Computed values

Calculations on a Zn atom (neighbours O at 1.96, 2.00 and 2.12 Å; H at 1.57 Å; nearest metal Zn at 2.73 Å; 1.57 Å from the defect) at an O vacancy holding two H (charge 0; as two H on metals; the missing O was bonded to 1 Ga and 3 Zn; nearest metals Zn at 2.0 Å, Zn at 2.1 Å, Ga at 2.6 Å, Zn at 2.8 Å and Zn at 3.3 Å) in amorphous 1:3:6 indium-gallium-zinc oxide with r2SCAN ΔSCF (remark: not checked against measurements; a learned potential made the glass) yield a core-level Zn 2p binding-energy shift (relative to its element's mean in the defect-free film) of 0.76 eV. Calculations on an O atom (neighbours Ga at 1.81 Å (which has 4 O), Ga at 1.91 Å (6 O), In at 2.23 Å (6 O); H at 2.10 Å; 2.1 Å from the defect) at interstitial H (charge 0; as H on metal; nearest metals Zn at 1.7 Å, Ga at 2.2 Å, Ga at 2.7 Å, In at 2.9 Å and Zn at 3.2 Å) in a-InGaZnO4 model prepared by cooling at 3 K/ps with LAK on r2SCAN geometries (remark: a learned potential made the glass; this form is never the stable one in HSE06) yield a net s spin on the atom (in its PAW sphere) of 0.005 electrons and a net p spin on the atom (in its PAW sphere) of 0.119 electrons. Calculations on Mo/N-terminated β-Mo2N(001) with adsorbed CCHCHCHCC with rev-vdW-DF2 yield a net Bader charge on the adsorbate of -2.02 e, a work function change on adsorption (one adsorbate per 1.08 nm²) of -0.08 eV and a highest harmonic wavenumber of the adsorbate of 3052 cm-1. Calculations on the point defect N_i in monoclinic HfO2 (charge 0, spin 1/2, about C1 symmetry, nucleus: O with 4 Hf at 2.16 to 2.25 Å, 2.76 Å from the atom with the most spin) with HSE yield an isotropic ¹⁷O hyperfine coupling a of -14.0 MHz, an axial ¹⁷O hyperfine coupling b (A∥ = a + 2b) of -4.65 MHz, a quadrupole coupling eQVzz/h of ¹⁷O of -0.79 MHz, a field-gradient asymmetry η of 0.35, a net spin on the atom (in its Voronoi cell) of 0.028 electrons and a net s spin on the atom (in its PAW sphere) of 0.002 electrons. With transition-state theory on optB88-vdW//r2SCAN+rVV10, we obtain for the reaction Mo(CO)6 → Mo(CO)6* (between the inhibitors) at a full inhibitor layer of C6H6 (bound by C6H6 → C6H5* + ½ H2; 2.6 per nm²) on clean molybdenum (110) surface (A = 1.54 nm², P = 10 Pa) (remark: not checked against measurements; from a constrained structure, not a true saddle; the inhibitors move aside, over an unknown barrier; the top may be a constrained point on the way into the layer; with estimated vibrations) a Arrhenius activation energy of the reaction from the adsorbed state (250 °C) of 0.61 eV, a log10 of the rate constant of the reaction from the adsorbed state in s⁻¹ (250 °C) of 4.9, a log10 of the reverse rate constant in s⁻¹ (250 °C) of -10.6 and a log10 of the reaction probability per collision (250 °C) of -6.6. Calculations on N on O's site next to N on O's site in wurtzite ZnO [P63mc] (charge -1, spin 1/2, about Cs symmetry, nucleus: N with 4 Zn at 1.93 to 1.96 Å, part of the defect and with the most spin, mean of 2 alike) with r2SCAN on HSE06 geometries (remark: in a test radical the isotropic part was over 25% off the all-electron value) yield an isotropic ¹⁴N hyperfine coupling a of 28.3 MHz and an axial ¹⁴N hyperfine coupling b (A∥ = a + 2b) of 17.7 MHz. Calculations on a cluster of 3 Ru atoms on the bare RuO2(110) surface (most stable three-dimensional or standing geometry) with GGA-PBEsol (remark: the slab's magnetism may be an artefact; the heaped form may be barely stable, or a saddle) yield a shortest Ru-Ru distance within the cluster of 2.21 Å, a shortest distance to a surface O atom of 1.91 Å, a net Bader charge on the cluster of 1.32 e, a net Hirshfeld spin moment on the cluster of 0.5 μB and an adhesion energy against the free cluster frozen in this shape (positive if bound) of 8.10 eV. Calculations on an In atom (bonded to 5 O; 3.98 Å from the defect) at an O vacancy (charge 0; the missing O was bonded to 1 In, 1 Ga and 2 Zn; nearest metals Zn at 1.5 Å, Ga at 1.7 Å, In at 1.9 Å, Zn at 2.6 Å and Zn at 3.6 Å) in amorphous 2:1:2 indium-gallium-zinc oxide with HSE06 on r2SCAN geometries (remark: such values missed their lab check, which had only other elements; a learned potential made the glass) yield a quadrupole coupling C_Q of ¹¹⁵In of 292 MHz. With r²SCAN, we obtain for InGaZnO4 (R3m) with F on 6.25% of the O sites (3.1×10²¹ cm⁻³) (crystal with Ga and Zn in separate layers, periodic array of neutral dopants, site beside 1 Ga and 3 Zn, at the undoped r2SCAN lattice, site symmetry 3m, no spin-orbit coupling) (remark: the same calculation in HSE06 missed its lab check; another form is close in energy, and other methods may prefer it) an optical effective mass along c (undoped host with as many electrons in rigid bands) of 1.01 m_e and an optical effective mass perpendicular to c (undoped host with as many electrons in rigid bands) of 0.561 m_e. Calculations on interstitial Nb in diamond cubic Si [Fd-3m] (charge +1, spin 1, about C3v symmetry, nucleus: Nb with 10 Si at 2.44 to 2.81 Å, part of the defect and with the most spin) with HSE (remark: not checked against measurements; sensitive to the k-mesh) yield a quadrupole coupling eQVzz/h of ⁹³Nb of 24.6 MHz and a field-gradient asymmetry η of 0.00. Calculations on a short-circuited NbN(111)/Hf0.5Zr0.5O2(001)/NbN(111) capacitor with a polar Pca2_1 film and N-terminated electrodes (ordered alloy, 8 cation layers thick, NbN (NaCl structure) strained to the film's in-plane lattice, single-domain state, abrupt interfaces, polarization zero at cubic fluorite) with TASK on r2SCAN+rVV10 geometries (remark: the same calculation in r2SCAN+rVV10 missed its lab check; an electrode reconstructed; includes any change in the interface's bonding) yield a change in the electron barrier on polarization switching (pointing away from the electrode minus toward it) of -1.56 eV. With r2SCAN+rVV10//rev-vdW-DF2, we obtain for the elementary step CHCC* → CH* + C2* on CoAl(110) with mixed Al/Co termination (remark: not checked against measurements; the program warned about an electronic state; the slab's lower magnetic state isn't used) a reaction energy (each species adsorbed separately) of -0.04 eV. With HISS, we obtain for O vacancy near the amorphous SiO2/amorphous InGaZnO4 interface (model 2) (site with 3 Ga and 1 In neighbors in amorphous InGaZnO4, 5.5 Å away from interface 2) (remark: one site in one model; a metastable level in HSE06; the glass itself may hold the carrier; not converged with the cell's size; the same calculation in HSE06 missed its lab check) a transition level above valence band of amorphous InGaZnO4 (+1/0) of 3.41 eV. With r²SCAN, we obtain for an O atom (neighbours Ga at 1.84 Å (which has 5 O), Zn at 1.96 Å (4 O), In at 2.09 Å (6 O)) in amorphous 1:1:2 indium-gallium-zinc oxide (pristine structure from quench run 1) (remark: not checked against measurements; a learned potential made the glass) an initial-state O 1s binding-energy shift (relative to its element's mean in the defect-free film) of -0.30 eV. With RPBE on rescaled rev-vdW-DF2 geometries, we obtain for Al/Ni-terminated NiAl(110) with one outermost Al atom replaced by Hf (remark: the same calculation in rev-vdW-DF2 missed its lab check on pure metals) a substitution energy (Hf taken from solid Hf, Al returned to solid Al) of 0.28 eV and a segregation energy (from the like site 4.2 Å deep, negative if this site is favored) of -0.46 eV. Calculations on a parallel-aligned MoS2 bilayer with the top layer shifted halfway from AbA BcB to AbA CaC stacking (2 GPa pressure applied perpendicular to the layers, first letter is the lowest site, anion sites in capitals) with r2SCAN+rVV10 (remark: not checked against measurements) yield an energy (enthalpy) relative to AbA BcB stacking of 25.49 meV per unit cell and an interlayer spacing between the facing atomic planes of 3.000 Å. With r2SCAN + Boltzmann transport with a constant mean free path, we obtain for tetragonal BaNi2As2 [I4/mmm] (r2SCAN structure) (remark: this method missed its lab check; the bands' parts of the mean Hall coefficient nearly cancel, so unequal scattering could change even its sign; so anisotropic that a polycrystal's value can lie far from the mean) an apparent carrier density from the size of the mean Hall coefficient at 295 K of 14.6 ×10²² cm⁻³ and a Hall mobility at 295 K per nm of mean free path of 0.366 cm²/(V s). With HSE06 on r2SCAN geometries, we obtain for a Ga atom (neighbours O at 1.87, 1.89, 1.92, 1.94 and 2.06 Å; nearest metal Ga at 2.89 Å; 4.52 Å from the defect) at an O vacancy (charge +1; the missing O was bonded to 2 Ga; nearest metals Ga at 1.9 Å, Ga at 2.9 Å, Ga at 3.1 Å, Ga at 3.4 Å and Ga at 3.5 Å) in amorphous form of Ga2O3 (remark: not checked against measurements; a learned potential made the glass; this method's Ga and In couplings were 30 to 70% too small in two measured radicals; the isotropic part lacks core polarization; this form is never the stable one in HSE06) an isotropic ⁶⁹Ga hyperfine coupling of 30.4 MHz, a principal ⁶⁹Ga hyperfine value (smallest in size) of 29.3 MHz, a principal ⁶⁹Ga hyperfine value (middle in size) of 29.9 MHz and a principal ⁶⁹Ga hyperfine value (largest in size) of 32.0 MHz. Calculations on *SiHOH → *OH + *SiH on the Si-terminated (112) facet of tetragonal-phase MoSi2 with rev-vdW-DF2 (remark: not checked against measurements; the surface itself rearranges) yield a reaction energy (each species adsorbed separately) of -0.31 eV. Calculations on an added aluminum atom in amorphous SiO2 of low density (charge state q = +1, arithmetic mean over cells) with HSE06 on r2SCAN geometries (remark: not checked against measurements; the glass is a bond-switching model; an electronic state is unsure) yield a barrier to migrate 10 Å from its lowest site of 2.52 eV. Calculations on tungsten cluster (n = 5) on a monolayer WS2 support (lowest in energy among the flat-lying isomers) with r2SCAN+rVV10 yield a shortest W-W distance within the cluster of 2.30 Å, a shortest distance to a surface S atom of 2.34 Å, a net Bader charge on the cluster of 1.26 e, a net Hirshfeld spin moment on the cluster of 0.4 μB and an adhesion energy against the free cluster frozen in this shape (positive if bound) of 4.85 eV. Calculations on gaseous Ir(OAc)3 (name: tris(acetato)iridium) with ωB97M-V//ωB97X-D3(BJ) yield a change in the cation's energy on relaxing from the neutral's geometry of -0.22 eV. With optB88-vdW//r2SCAN+rVV10, we obtain for the reaction CH3O3S* → CH3* + O3S* at a full inhibitor layer of methanesulfonic acid (bound by MeSO3H → CH3SO3* + ½ H2; 5.7 per nm²) on clean ruthenium (0001) surface (1.57 nm² periodic slab model) (remark: r2SCAN+rVV10 missed its lab check on layers' densities and losses; a product that is written as adsorbed lies loose; the products may lie far above their lowest places) a reaction energy (to the adsorbed products) of 0.96 eV. With DD-r2SCAN, we obtain for the point defect S_N in beta-Si3N4 [P6_3/m] (N site surrounded by 3 Si atoms averaging 1.74 Å away, m_tot(q = -2) = 1 μB, m_tot(q = -3) = 0 μB, q = -3 not in its ground-state configuration) (remark: it has rearranged away from the named sites; one charge is never the lowest (negative U); such values missed their lab check) an emission width at 0 K (electron capture at charge -2) of 0.51 eV and an emission width at 0 K (hole capture at charge -3) of 0.57 eV. With HSE06 on r2SCAN+rVV10 geometries, we obtain for bilayer ZrSe2 (antiparallel, AbC AcB stacking) (+2% in-plane biaxial strain, sites labeled bottom to top, uppercase for anions and lowercase for cations) (remark: not checked against measurements) a calculated band gap of 1.4 eV. With DD-r2SCAN, we obtain for the point defect Si_Ga in zinc-blende GaAs [F-43m] (minimum-energy configuration at every charge state) a relaxation volume (charge +1, Fermi level at the valence band top) of -2.0 Å³, a relaxation volume (charge +1, Fermi level at the conduction band bottom) of 16.2 Å³, a slope of the formation energy with tensile biaxial strain in the (001) plane (charge +1, Fermi level at the valence band top) of 11 meV/% and a slope of the formation energy with tensile strain under uniaxial stress along [110] (charge +1, Fermi level at the valence band top) of 5 meV/%. Calculations on the reaction MoCp2H2 → MoH2(C5H5)* + C5H5* (MoCp2H2 = bis(cyclopentadienyl)dihydridomolybdenum) at a full inhibitor layer of bis(dimethylamino)dimethylsilane (bound by SiMe2(NMe2)2 → SiC4H12N* + C2H6N*; 1.1 per nm²) on clean (100)-oriented TiN surface (1.78 nm² periodic slab model) with r2SCAN+rVV10 yield a reacting Mo-C distance at the transition state (shortest of 5) of 3.14 Å, a reacting Mo-C distance at the transition state (longest of 5) of 4.61 Å, a reacting Mo-N distance at the transition state of 3.33 Å and a reacting C-Ti distance at the transition state of 3.88 Å. Calculations on the point defect W_Pt in orthorhombic PtSi [Pnma] with GGA-PBEsol (remark: the crystal distorts easily, so it may depend on the cell) yield a relaxation volume (192-site supercell) of 0.1 Å³, a distance from the defect atom to the nearest Si atom of 2.41 Å, a displacement of the W defect atom from the center of its site of 0.09 Å and a Bader charge of the W defect atom of 0.20 e. Calculations on the gas-phase reaction SnMe3F → SnMe3 + F with ωB97M-V//PBE0-D3(BJ) yield a bond dissociation enthalpy at 298 K of 519.2 kJ/mol, a Gibbs energy of reaction at 298 K and 1 bar of 479 kJ/mol, a Gibbs energy of reaction at 500 K and 1 bar of 450 kJ/mol and a Gibbs energy of reaction at 700 K and 1 bar of 422 kJ/mol. Calculations on the ligand-exchange equilibrium [In(H2O)6]³⁺ + C2H4NO2⁻ ⇄ [In(C2H4NO2)(H2O)4]²⁺ + 2 H2O in aqueous medium (ligand, in any protonation state: acetohydroxamate) with LC-ωPBE-D3(BJ)/SMD//B3LYP-D4 with no outer waters (remark: the same calculation in ωB97M-V/SMD missed its lab check; the method's mean absolute error on like measurements is 8.8 log units) yield a log10 of the binding constant at 25 °C of 23.6. Calculations on the reaction Al(N(CH3)2)3* + TaCl5* → Al(N(CH3)2)3Cl* + TaCl4* on Al-terminated Al3Ta(110) with RPBE//rev-vdW-DF2 yield an activation barrier from the separately adsorbed reactants of 1.25 eV. With HSE06 on r2SCAN+rVV10 geometries, we obtain for polar orthorhombic (Pca21) ZrO2 ((111) film at -1% biaxial strain, uniform polarization reversal with oxygen crossing the cation planes, through Pbcm) a calculated band gap (at the transition state) of 5.6 eV.